DFT results

Compound & Case & Theory & Remark & Result \\
\hline
CH3C(C)C(CH)CH3 adsorbed on Ru/Si-terminated CsCl-type RuSi(110) & - & r²SCAN+rVV10//rev-vdW-DF2 & the same calculation in rev-vdW-DF2 missed its lab check & formation energy relative to CH4(g) and H2(g) 6.54 eV \\
Cr–Mn pair (neutral atoms, isolated) & lowest state identified, atoms colliding head-on, vs. initial relative kinetic energy & scalar-relativistic MP2 & not checked against measurements & distance of closest approach r0 at E = 1 eV 2.022 angstrom; distance of closest approach r0 at E = 100 eV 0.870 angstrom; distance of closest approach r0 at E = 300 eV 0.687 angstrom; distance of closest approach r0 at E = 1000 eV 0.509 angstrom; distance of closest approach r0 at E = 3000 eV 0.3457 angstrom \\
substitutional N_O in a TiN(111)/o-Hf0.5Zr0.5O2/TiN(111) stack & 1.1 Å from the outermost atomic plane of the electrode at interface 1, coordinated by 3 Ti and 1 Zr, 6.3×10¹³ cm⁻² & LAK & one site in one model & defect-induced gain in Bader electrons of the electrode -0.14; atoms-in-molecules (AIM) net charge on the nitrogen atom -1.72 e \\
amorphous InGaZnO4 with 6.9 OH per nm² & surface O atom (bonded to H and In, and to Ga of the adsorbate; 0.1 Å above the adsorbate-free surface's top heavy atom) beside reacted GaMe3 (split into C2H6Ga (on O) and CH3 (on Ga)), coverage 0.86 per nm² & PBEsol ΔSCF on r²SCAN+rVV10 geometries & its lab check passed, but had no case like this; one small patch, and a learned potential made the glass; the surface is metastable, as it has a lower form; other products may be lower & EB(O 1s) (adsorbate-free surface E_vac = 0, calibrated to one experimental line) 536.92 eV; O 1s chemical shift referenced to the substrate's own O 1s line 2.28 eV \\
surface reaction CH2NC(ads) + O(ads) → CHNC(ads) + OH(ads) on Ru(0001) & - & rev-vdW-DF2 & this method missed its lab check & energy barrier measured from the isolated adsorbed reactants 1.63 eV \\
gaseous GaMe2(NC4H8) & name: dimethyl(pyrrolidino)gallium & ωB97M-V without VV10//ωB97X-D3(BJ) & - & μ_tot 0.15 D \\
bare (110) face of molybdenum & inhibitor layer of HCOOH (bound by HCOOH → CHO2* + ½ H2), 1.54 nm² supercell & r²SCAN+rVV10 & this method missed its lab check on layers' densities and losses; the full layer is bonded otherwise than a lone molecule & reaction energy per molecule for raising the grafting density from 6.5 to 7.2 nm⁻² -2.11 eV; reaction energy per molecule for raising the grafting density from 7.2 to 7.8 nm⁻² 0.31 eV \\
orthorhombic Pca2₁ ZrO2 & (101) film, equibiaxial strain -1% (tensile positive) & LDA & not checked against measurements & mean static dielectric constant at fixed strain 23.9; through-thickness static dielectric constant at fixed strain 23.5; ⟨ε∞⟩ 5.51; static dielectric constant along the long a axis at fixed strain 20.9; clamped static relative permittivity along b 25.5; low-frequency dielectric constant along [001], the polar axis, at constant strain 25.2 \\
gas-phase dissociation SiCl3(Me-amd) → SiCl3 + Me-amd & Me-amd: N,N'-dimethylacetamidinato & ωB97M-V//ωB97X-D3(BJ) & not checked against measurements & BDE at 0 K 4.41 eV \\
N2 adsorbate on Al-terminated γ-TiAl (110) & - & detailed balance with unit sticking on rev-vdW-DF2 & this method missed its lab check on binding energies & log10 k_des(200 °C) in s⁻¹ 3.8; log10 k_des(300 °C) in s⁻¹ 6.0; log10 k_des(400 °C) in s⁻¹ 7.6 \\
diamond-cubic Ge & H interstitial defect, ground-state configuration along the migration path & r²SCAN & this method missed its lab check & V_rel (q = +1, EF = VBM) 12.8 Å³; relaxation volume in charge state +1 with the Fermi level at the conduction band minimum 20.2 Å³ \\
SiHCl3 adsorbed on bare cubic TaN(100), distorted & coverage 0.65 per nm², reacted: split into SiHCl2 (on Ta) and Cl (on Ta), 1 Si-Cl bond opened & rev-vdW-DF2 & the same calculation in r2SCAN+rVV10 missed its lab check; the thin slab distorts; the surface is metastable, as it has a lower form; other products may be lower & energy change on reactive adsorption of the gas-phase molecule (negative if exothermic) -3.39 eV \\